First-principles data

| Compound | Functional | Long-wavelength index of refraction | High-frequency dielectric constant | Index of refraction at 589 nm | Long-wavelength Δn | 589 nm birefringence | Threshold energy for direct absorption of 1 per micrometer [eV] |
|---|---|---|---|---|---|---|---|
| IrFeCa2O6 double perovskite | r2SCAN+U shifted to the HSE06 gap | 3.05 | 9.28 | 1.67 | 0.486 | 0.816 | 1.44 |